{"compound": "α-quartz SiO2(10-10) with 7.6 vicinal silanols per nm²", "system": "reaction O-H* + Si2Cl6 → O-Si(SiCl3)Cl2* + HCl (first ligand exchange; SiCl3 = trichlorosilyl), simulation cell of area 1.31 nm²", "method": "transition-state theory on rev-vdW-DF2//r2SCAN+rVV10", "remark": "r2SCAN+rVV10 missed its lab check on barriers", "log10 surface reaction rate constant (s⁻¹, from the adsorbed state, 300 °C)": 6.1, "log10 surface reaction rate constant (s⁻¹, from the adsorbed state, 400 °C)": 7.0}